Computed values

When a sheet of BiSb3Se2S2Te2 is calculated with HSEsol, the electron affinity (EA) is 4.88 eV.
We ran DFT (PBEsol) on the (112̄0) surface of ordered Sc₀.₅Ga₀.₅N (P3m1, no. 156) (film 5.1 angstroms in thickness) and found that its electron affinity (EA) is 2.97 eV.
When a sheet of CrPS4 (C2/m) (1 layer) is calculated with r2SCAN meta-GGA, the electron affinity (EA) is 4.82 eV.
We ran LDA+SOC on the (100) surface of Te2Se (C2) (7.2 Å film) and found that its electron affinity (EA) is 4.28 eV.
When the (010) surface of marcasite-type OsP₂ (film 8.8 angstroms in thickness) is calculated with HSE06 hybrid DFT, the electron affinity (EA) is 4.97 eV.
When the (112̄0) surface of ordered Mg₀.₅Cd₀.₅S₀.₅Se₀.₅ (P3m1, no. 156) (film 4.2 angstroms in thickness) is calculated with DFT (PBE), the electron affinity (EA) is 3.54 eV.
When an atomically thin sheet of Ga₄In₂SeS₅ (Cm, no. 8) (thickness of 2 layers) is calculated with r2SCAN+D3(BJ) (remark: doubtful), the electron affinity (EA) is 4.01 eV.
When the (100) surface of alpha-cristobalite SiO₂ (film 7.6 angstroms in thickness) is calculated with HSE06@PBE, the electron affinity (EA) is 1.82 eV. Measurements on SiO2 (amorphous) find an electron affinity of 0.9 eV (298 K).
We ran DFT (PBE) on a slab cut parallel to the (110) plane of InSb (roughly 9 angstroms thick) and found that its electron affinity (EA) is 3.86 eV.
When the (001) surface of clinopyroxene MgGeO₃ (film 5.1 angstroms in thickness) is calculated with PBE0@PBE, the electron affinity (EA) is 2.78 eV.
We ran r2SCAN meta-GGA on the (112̄0) surface of ordered Cd₀.₅Zn₀.₅S₀.₅Se₀.₅ (P3m1, no. 156) (film 6.1 angstroms in thickness) and found that its electron affinity (EA) is 3.76 eV.
We ran optB86b-vdW on the (010) surface of ordered Ga₁.₅Al₀.₅S₃ (Cm, no. 8) (film 7.3 angstroms in thickness) (remark: doubtful: the cells may differ in a second way, such as a distortion that only some of them made, so their differences needn't come from the stated change) and found that its electron affinity (EA) is 4.23 eV.